La2Ag4Ga3Sn (P-4m2) | DFT-r2SCAN | mean atoms-in-molecules (AIM) charge on La 1.57 e | mean atoms-in-molecules (AIM) charge on Ag -0.67 e | mean atoms-in-molecules (AIM) charge on Ga -0.13 e | mean atoms-in-molecules (AIM) charge on Sn -0.07 e